First-principles data

Fe3Pd5 (Cmmm, No. 65), neutral missing Fe atom (next to 4 Fe and 8 Pd), 32-atom host supercell, Pd-rich regime / SevenNet-0 (machine-learned potential) / ΔEf: 0.59 eV
Ba2Cd2As3 (C2/m, No. 12), neutral missing As atom (3-fold site), 42-atom cell, chemical potentials of the pure elements / PET-OMat-S (machine-learned potential) / ΔEf: 1.54 eV